{"compound": "gas-phase dissociative electron attachment e⁻ + Ga(vinyl)3 → Ga(vinyl)2⁻ + C2H3", "method": "ωB97M-V//ωB97X-D3(BJ)", "remark": "not checked against measurements", "thermochemical threshold energy at 0 K [eV]": 2.33}
{"compound": "gas-phase dissociative electron attachment e⁻ + Nb(NtBu)(OH)2 → Nb(NtBu)(OH) + OH⁻", "method": "PBE0-D3(BJ)//ωB97X-D3(BJ)", "remark": "not checked against measurements; a ground state's spin is unsure", "thermochemical threshold energy at 0 K [eV]": 3.64}
{"compound": "SiH2Br⁺ + F + 2e⁻ channel in electron ionization of gaseous SiH2FBr", "method": "CCSD(T)//ωB97X-D3(BJ)", "remark": "not checked against measurements", "thermochemical threshold energy at 0 K [eV]": 14.31}
{"compound": "Cl atom elimination from CFCl2I upon gas-phase electron capture to leave the CFClI⁻ anion", "method": "CCSD(T)//ωB97X-D3(BJ)", "remark": "not checked against measurements", "thermochemical threshold energy at 0 K [eV]": 0.80}
{"compound": "the gas-phase ion-pair formation e⁻ + NbCl5 → NbCl4⁺ + Cl⁻ + e⁻", "method": "ωB97M-V//ωB97X-D3(BJ)", "remark": "not checked against measurements", "thermochemical threshold energy at 0 K [eV]": 7.07}
{"compound": "gas-phase electron-impact dissociative ionization MoF2(NH2) + e⁻ → NH2⁺ + MoF2 + 2e⁻", "method": "ωB97M-V//ωB97X-D3(BJ)", "remark": "not checked against measurements", "thermochemical threshold energy at 0 K [eV]": 14.86}
{"compound": "electron-attachment-induced cleavage of vapor-phase SeH(CF3) into neutral Se(CF3) and the atomic hydrogen anion", "method": "PBE0-D3(BJ)//ωB97X-D3(BJ)", "remark": "not checked against measurements", "thermochemical threshold energy at 0 K [eV]": 2.64}
{"compound": "the gas-phase ion-pair formation e⁻ + CoCp(CO) → CoCp⁻ + CO⁺ + e⁻", "method": "PBE0-D3(BJ)//ωB97X-D3(BJ)", "remark": "not checked against measurements; a structure keeps a stray imaginary mode", "thermochemical threshold energy at 0 K [eV]": 15.27}
{"compound": "the gas-phase dissociative ionization e⁻ + CoMe(CO)3 → CoMe(CO)2 + CO⁺ + 2 e⁻", "method": "r2SCAN-D4//ωB97X-D3(BJ)", "remark": "not checked against measurements; the double hybrid and the other functionals disagree; a ground state's spin is unsure", "thermochemical threshold energy at 0 K [eV]": 15.47}
{"compound": "gas-phase dissociative ionization e⁻ + SnCpCl3 → SnCl3 + Cp⁺ + 2 e⁻", "method": "PBE0-D3(BJ)//ωB97X-D3(BJ)", "remark": "not checked against measurements", "thermochemical threshold energy at 0 K [eV]": 10.37}
{"compound": "SeOBr⁺ + O + 2e⁻ channel in electron ionization of gaseous SeO2Br", "method": "ωB97M-V//ωB97X-D3(BJ)", "remark": "not checked against measurements", "thermochemical threshold energy at 0 K [eV]": 11.76}
{"compound": "gas-phase dissociative electron attachment e⁻ + AlMe2(OH2) → AlMe(OH2)⁻ (as loosely held pieces) + CH3", "method": "PBE0-D3(BJ)//ωB97X-D3(BJ)", "remark": "not checked against measurements", "thermochemical threshold energy at 0 K [eV]": 2.03}
{"compound": "gas-phase dissociative electron attachment e⁻ + Al(MeCp) → Al + MeCp⁻", "method": "CCSD(T)//ωB97X-D3(BJ)", "remark": "not checked against measurements", "thermochemical threshold energy at 0 K [eV]": 2.28}
{"compound": "gas-phase ion-pair formation e⁻ + SiCl4(NHMe2) → SiCl4⁻ + HNMe2⁺ + e⁻", "method": "B2GP-PLYP-D3(BJ)//ωB97X-D3(BJ)", "remark": "not checked against measurements", "thermochemical threshold energy at 0 K [eV]": 7.72}
{"compound": "gas-phase dissociative ionization e⁻ + tBuNH2 → (CH3)2CNH2⁺ + CH3 + 2 e⁻", "system": "parent molecule: tert-butylamine", "method": "r2SCAN-D4//ωB97X-D3(BJ)", "thermochemical threshold energy at 0 K [eV]": 8.40}
{"compound": "gas-phase EI fragmentation HOCH2CH2OH + e⁻ → [CH2OH]⁺ + CH2OH + 2e⁻", "system": "parent molecule: ethylene glycol", "method": "r2SCAN-D4//ωB97X-D3(BJ)", "thermochemical threshold energy at 0 K [eV]": 10.97}